Formula	Space group	Theory	Mean distance from the Al site to its 5 nearest neighbours [Å]
Ga₃AlSc₂N₆	Cm	DFT (PBE)	2.071
YInAl2N4	Cm	DFT (PBE)	2.112